DFT results

Formula; Space group; Method; Computed E_g^dir [eV]
C7H13N3O3; P2_1; r2SCAN+rVV10; 5.10